Calculated properties

We ran r2SCAN+U on CoRuF6 (P-1) and found that its calculated least direct gap is 0.69 eV. We ran r2SCAN+rVV10 on Cs2GdAlTe4 (I-42m) and found that its calculated least direct gap is 2.26 eV.